## α-quartz SiO2(0001), geminal silanol density 9.7 nm⁻², OH-to-Cl conversion 9.7 nm⁻², recoil ejection of SiCl3 from the surface, single 15.58 eV recoil event, entire SiCl3 fragment knocked perpendicularly away from the surface, initially held by 1 Si–O bond with its Si atom 1.94 Å lower than the highest atom, lateral cell area 1.44 nm², 0 K
r²SCAN molecular dynamics results
magnetic moment within the SiCl3's atomic spheres (at 218.84 fs): 0.54 μB
magnetic moment within the SiCl3's atomic spheres (at 269.05 fs): 0.52 μB
magnetic moment within the SiCl3's atomic spheres (at 317.05 fs): 0.44 μB
magnetic moment within the SiCl3's atomic spheres (at 364.71 fs): 0.40 μB
magnetic moment within the SiCl3's atomic spheres (at 409.71 fs): 0.53 μB